{"formula": "LiLaS2", "sg": "R-3m", "xc": "PBE0-1/3", "calculated minimum direct band gap [eV]": 4.956}
{"formula": "PdPbF6", "sg": "R-3m", "xc": "HSE06", "calculated minimum direct band gap [eV]": 3.585, "directionally averaged hole effective mass (harmonic mean) [m_e]": 2.041}